First-principles data

r²SCAN gives Ta on the Al site in α-Al2O3 [R-3c] (total magnetic moment 1 μB for q = -3 and 0 μB for q = -4, metastable configuration at q = -3) (remark: one charge is never the lowest (negative U); an unsure charge correction; such energies were too low in their lab check) a vertical photoionization energy (electron release from charge -4) of 1.99 eV and a vertical emission energy if radiative (hole capture at charge -4) of 5.16 eV.

r²SCAN predicts that Co on the Ti site in anatase TiO2 [I4_1/amd] (total magnetic moment 3 μB for q = +2 and 2 μB for q = +1, metastable configuration at q = +1) (remark: the same atoms are lower as another defect; the spin is unsure; the host also self-traps holes; such energies were too low in their lab check) has a vertical photoionization energy (hole release from charge +2) of 1.07 eV.

HSE06 gives the H–Ba complex (H_i–Ba_Hf) in monoclinic HfO2 [P2_1/c] (N↑ − N↓ equivalent to 0 μB at q = +1 and 1 μB at q = 0) (remark: one charge is never the lowest (negative U); the host also self-traps holes; such energies were too low in their lab check) a vertical photoionization energy (hole release from charge +1) of 5.49 eV.

r²SCAN predicts that interstitial N in HfZrO4 [Pc] (net spin 1 μB at charge +2 and 0 μB at charge +1, in a metastable form at charge +1) (remark: the host also self-traps holes; such energies were too low in their lab check) has a vertical photoionization energy (hole release from charge +2) of 2.40 eV.